First-principles data

Hf (0001) on a SrV$_{2}$O$_{6}$ (001) substrate
functional: r2SCAN+rVV10 with HSE06 band edges
remark: this method failed a lab check: a barrier's change between two metals on one substrate
φ$_{Bn}$: 0.53 eV
φ$_{Bp}$: 3.67 eV

V$_{3}$Pt/O-terminated diamond (110) contact
functional: r2SCAN with HSE06 band edges
remark: this method failed its lab check
φ$_{Bn}$: 3.06 eV
φ$_{Bp}$: 2.23 eV

interface between Hf$_{0.9}$Y$_{0.1}$O$_{1.95}$ and Ge
functional: r2SCAN with hybrid band edges
remark: a learned potential made the glass; this method failed its lab check
conduction band step from Ge to Hf$_{0.9}$Y$_{0.1}$O$_{1.95}$: 2.631 eV
valence band step from Hf$_{0.9}$Y$_{0.1}$O$_{1.95}$ to Ge: 2.916 eV

YF$_{3}$ (111) (β-YF3 structure)–Ni (001) interface
functional: r2SCAN+rVV10 with HSE06 band edges
φ$_{Bn}$: 3.97 eV

Cr on BP(001)
functional: r2SCAN with HSE06 band edges
remark: this method failed a lab check: a barrier's change between two contacts on one III–V crystal; this method failed a lab check: a barrier's change between two nitrides or other such compounds on Si or Ge
φ$_{Bn}$: 0.95 eV
φ$_{Bp}$: 1.00 eV

RhTe/InAlAs$_{2}$ (001) contact
functional: r2SCAN with HSE06 band edges
remark: this method failed its lab check
φ$_{Bn}$: 0.44 eV
φ$_{Bp}$: 0.92 eV

W$_{5}$Si$_{3}$ (100) on a Sc$_{2}$O$_{3}$ (100) substrate
functional: r2SCAN+rVV10 with HSE06 band edges
remark: this method failed a lab check: a barrier's change between two metals on one substrate
φ$_{Bn}$: 1.46 eV
φ$_{Bp}$: 4.22 eV

GdSi$_{2}$/SiGe (001) contact
functional: r2SCAN with HSE06 band edges
remark: 4f levels left out
φ$_{Bn}$: 0.61 eV
φ$_{Bp}$: 0.42 eV

FePt (100) on a GaO$_{2}$H (100) substrate
functional: r2SCAN+rVV10 with HSE06 band edges
remark: this method failed a lab check: a barrier's change between two metals on one substrate
φ$_{Bn}$: 1.03 eV
φ$_{Bp}$: 4.50 eV

CuZn(110) on YF3(010) (β-YF3 structure)
functional: r2SCAN+rVV10 with HSE06 band edges
φ$_{Bn}$: 3.89 eV

TiC (100)/ML TiS$_{3}$
functional: r2SCAN+rVV10 with HSE06 band edges
remark: this method failed a lab check: a barrier's change between two contacts, against spectra
φ$_{Bn}$: 0.232 eV
φ$_{Bp}$: 0.883 eV

amorphous Zr0.6Hf0.4O2 on 4H-SiC
functional: r2SCAN with hybrid band edges
remark: a learned potential made the glass; this method failed a lab check: barrier for electrons
conduction band step from 4H-SiC to Zr$_{0.6}$Hf$_{0.4}$O$_{2}$: 0.509 eV

HfNi$_{2}$Si$_{2}$/InAlP$_{2}$ (001) contact
functional: r2SCAN with HSE06 band edges
remark: this method failed its lab check
φ$_{Bn}$: 1.06 eV
φ$_{Bp}$: 1.17 eV

Ti$_{3}$Pt/ZnTe (001) contact
functional: r2SCAN with HSE06 band edges
remark: this method failed its lab check
φ$_{Bn}$: 1.26 eV
φ$_{Bp}$: 0.70 eV

KBr (001) (rock salt structure)–Be (0001) interface
functional: r2SCAN+rVV10 with HSE06 band edges
φ$_{Bn}$: 3.90 eV

interface between AlPO$_{4}$ and GaN
functional: r2SCAN with hybrid band edges
remark: a learned potential made the glass; this method failed a lab check: barrier for electrons
conduction band step from GaN to AlPO$_{4}$: 4.078 eV